The (Be_B + Al_B) complex in h-BN (at the measured lattice, charge 0, spin 1/2, about C1 symmetry, nucleus: B with 3 N at 1.41 to 1.44 Å, 1.41 Å from the atom with the most spin) was studied in HSE06 (remark: in a test radical the isotropic part was over 25% off the all-electron value), where its A(¹¹B) principal value (smallest in magnitude) equals -17.1 MHz, its intermediate-magnitude principal value of the ¹¹B hyperfine tensor equals -26.4 MHz, its boron-11 HFC principal value (largest in magnitude) equals -29.0 MHz and its core-polarization contribution to the ¹¹B isotropic hyperfine coupling constant equals 2.20 MHz. Within HSE06, the (Si_Hf + B_Si) complex in hafnon (HfSiO4) (charge -2, spin 1/2, about Cs symmetry, nucleus: B with 4 O at 1.46 to 1.54 Å, part of the defect, 2.41 Å from the atom with the most spin) (remark: in a test radical the isotropic part was over 25% off the all-electron value) is found to have an A(¹¹B) principal value (smallest in magnitude) of 0.70 MHz, an intermediate-magnitude principal value of the ¹¹B hyperfine tensor of -0.81 MHz, a boron-11 HFC principal value (largest in magnitude) of -1.46 MHz and a core-polarization contribution to the ¹¹B isotropic hyperfine coupling constant of 0.28 MHz.